{"compound": "ilmenite cobalt titanate", "system": "(0001) surface plane, 18.4 Å film", "method": "SevenNet-0 (machine-learned potential)", "surface energy σ [J/m²]": 0.61}
{"compound": "tin antimonide", "space_group": "#123", "system": "(100) surface plane, 9.3 Å film", "method": "LDA", "remark": "doubtful: it includes the strain energy of another functional's geometry", "surface energy σ [J/m²]": 0.50}
{"compound": "HfW", "space_group": "#221", "system": "(110) surface plane, 9.3 Å film", "method": "PBE", "remark": "doubtful: it includes the strain energy of another functional's geometry", "surface energy σ [J/m²]": 2.11}
{"compound": "CoNiSi₄", "space_group": "#123", "system": "(101) surface plane, 9.3 Å film", "method": "SevenNet-0 (machine-learned potential)", "surface energy σ [J/m²]": 0.89}
{"compound": "InScO₃", "space_group": "#156", "system": "(112̄0) surface plane, 11.8 Å film", "method": "MACE-MPA-0+D3(BJ) (machine-learned potential)", "surface energy σ [J/m²]": 1.49}
{"compound": "L12 TaCo₃", "system": "(111) surface plane, 10.4 Å film", "method": "RPBE", "remark": "doubtful: it includes the strain energy of another functional's geometry", "surface energy σ [J/m²]": 2.53}
{"compound": "AlBN₂", "space_group": "#160", "system": "(112̄0) surface plane, 4.3 Å film", "method": "PET-OMAD-S (machine-learned potential)", "surface energy σ [J/m²]": 1.69}
{"compound": "orthorhombic barium iodide", "space_group": "#62", "system": "(010) surface plane, 8.2 Å film", "method": "r2SCAN", "remark": "doubtful: it includes the strain energy of another functional's geometry", "surface energy σ [J/m²]": 0.18}
{"compound": "CdZn₂S₂Se", "space_group": "#119", "system": "(100) surface plane, 4.0 Å film", "method": "LDA", "remark": "doubtful: it includes the strain energy of another functional's geometry", "surface energy σ [J/m²]": 0.47}
{"compound": "ordered In₀.₄Ga₀.₆P", "space_group": "#44", "system": "(100) surface plane, 4.0 Å film", "method": "PBE+D3(BJ)", "remark": "doubtful: it includes the strain energy of another functional's geometry", "surface energy σ [J/m²]": 0.74}
{"compound": "Ta2CS", "space_group": "R-3m", "system": "(11-20) surface, 14.6 Å film", "method": "PBEsol", "surface energy σ [J/m²]": 2.31}
{"compound": "gray arsenic", "space_group": "#166", "system": "(112̄0) surface plane, 5.7 Å film", "method": "PBEsol", "remark": "doubtful: it includes the strain energy of another functional's geometry", "surface energy σ [J/m²]": 0.66}